Simulation summary

We ran ωB97X-D3(BJ) on the gas-phase reaction Hf(N(CH3)2)4 + C6H5OH → Hf(OC6H5)(N(CH3)2)3 + HN(CH3)2 (second reactant: a molecular model of a phenolic hydroxyl; surface modeled: an oxidised carbon mask, or a resist) and found that its length of the reacting Hf–N bond in the first reactant is 2.05 Å, its Mayer bond order of the first reactant's reacting hafnium–nitrogen bond is 1.04, its Hirshfeld partial charge on the Hf atom of the first reactant is 0.70 e, its second reactant's reacting H–O bond length is 0.96 Å and its Mayer bond order of the reacting H-O bond in the second reactant is 0.96. We ran LC-ωPBE-D3(BJ)/SMD//B3LYP-D4 with no outer waters on the aqueous conversion of [Ce(C2H6O7P2)(OH)(H2O)5]⁺ (dodecahedral, singlet, ligand bound by 2 phosphoryl O, protonated at alcohol O and phosphoryl O ×2) to [Ce(C2H5O7P2)(H2O)7]⁺ (tricapped trigonal prismatic, singlet, ligand bound by 2 phosphoryl O, protonated at alcohol O and phosphoryl O) (balanced by liquid water; ligand, in any protonation state: 1-hydroxyethane-1,1-diphosphonate) (remark: not checked against measurements) and found that its ΔG° at 25 °C is 30.2 kJ mol⁻¹. We ran r2SCAN+rVV10 on monoclinic (P21/c) ZrO2 (clamped to the polar phase's (011) plane at -3% biaxial strain, in its own lowest orientation) (remark: not checked against measurements) and found that its calculated VBM–CBM gap is 4.46 eV. We ran RPBE//r2SCAN+rVV10 on the reaction O-AlMe2* + H2O → O-AlMe(OH)* + CH4 (co-reactant's ligand exchange; following O-H* + AlMe3 → O-AlMe2* + CH4; the grafted Al is bonded to two O and one OH of the surface) on hydroxylated monoclinic HfO2(001) surface bearing 7.6 bridging OH per nm² (1.06 nm² supercell) (remark: not checked against measurements) and found that its adsorption energy E_ads of the reactant (negative = exothermic) is -0.36 eV, its reaction energy from separated reactants to separated products is -1.52 eV, its energy of the separated products relative to the separated reactants for the best site identified is -2.55 eV, its reaction energy ΔE_r before product desorption, referenced to the separated reactants is -1.32 eV and its ΔE for desorption of the volatile product is -0.20 eV. When interstitial H at the metastable form of the coincidence interface of Si-terminated NiSi2(111) with O-terminated α-quartz SiO2(0001) (area per solute 0.88 nm², supercell with 7:4 surface cells, rotation angle 19.1°, in-plane strains in SiO2 of 2.4% and 2.4%) is calculated with RPBE (remark: the same calculation in r2SCAN missed its lab check; an idealized interface, with no sites tried inside the SiO2; the partner has distorted; the clean interface may be only metastable; may depend strongly on the coverage; the conductor would break within itself first; the fracture surfaces are metastable; the bare oxygen-rich face may have a lower form), the solute-induced change in the work of separation per solute atom in the Rice-Wang model, solute on the NiSi2 side after fracture (negative = embrittling) is -0.46 eV. When the reaction SiCH3* + H* → CH4* + Si* on Si/Ti-terminated C54-TiSi2(131) (axes a < b < c) is calculated with harmonic transition-state theory on r2SCAN+rVV10//rev-vdW-DF2 (remark: the same calculation in rev-vdW-DF2 missed its lab check on barriers), the log10(k_f/s⁻¹) at 200 °C, per site at unit coverages is -10.7, the log10(k_f/s⁻¹) at 300 °C, per site at unit coverages is -6.5, the log10(k_f/s⁻¹) at 400 °C, per site at unit coverages is -3.5 and the log10 of the reverse rate constant in s⁻¹ at 300 °C, per site at unit coverages is -8.2. When HCOOH* → CHOH* + O* on Ir(111) at a MeCp precoverage of 1.9 nm⁻² (surface cell area 1.61 nm²) is calculated with r2SCAN+rVV10//rev-vdW-DF2 (remark: the same calculation in rev-vdW-DF2 missed its lab check on clean surfaces' barriers), the E_TS − E_IS, with the adsorbed reactant as initial state is 0.74 eV and the reverse reaction barrier with respect to separately adsorbed products is 0.65 eV. When a Pd_Ga center in 3C-GaP (spin-polarized, total moment 2 μB at charge state -1 and 1 μB at charge state -2) is calculated with HSE (remark: the spin is unsure; such values missed their lab check), the lattice relaxation energy in charge state -1, starting from the relaxed structure of charge state -2 is 0.18 eV, the Huang–Rhys factor in charge state -1, starting from the geometry of charge state -2 is 11, the ħω_eff, charge state q = -1, along the -1/-2 configuration coordinate is 15 meV, the lattice relaxation energy in charge state -2, starting from the relaxed structure of charge state -1 is 0.17 eV, the Huang–Rhys factor in charge state -2, starting from the geometry of charge state -1 is 10 and the ħω_eff, charge state q = -2, along the -1/-2 configuration coordinate is 15 meV.